Simulation summary

isotropic Eliashberg theory in PBEsol run on TiVTc2 in Fm-3m finished: superconducting temperature by isotropic Eliashberg theory = 0.6 K
r2SCAN+rVV10 run on ordered Mg₀.₅Cd₀.₅Te in I4̄2d finished: volume = 34 Å³ per atom
r2SCAN+rVV10 run on MoLiOBr₂F₃ (2̄11) surface in P1̄ (remark: perhaps lowered by a distortion) finished: surface energy = 0.1 J/m²
HSE06 hybrid DFT run on Al₆Sb₄O₁₅ in P3 finished: calculated band gap = 4.2 eV
r2SCAN+U run on VO₂F in Cmcm finished: formation energy = -2.4 eV per atom
HSE06 hybrid DFT run on CdBi₃Ge₃As₅O₂₄ in P3 finished: calculated band gap = 3.5 eV
r2SCAN meta-GGA run on ordered TiGe₀.₅Si₁.₅ in C222₁ finished: density = 4.84 g/cm³, energy above competing phases = 65 meV/atom, cohesive energy = 5.02 eV/atom, states at Fermi level = 0.36 per eV per atom
r2SCAN meta-GGA run on CaMnPH in P4/nmm finished: bulk modulus = 55 GPa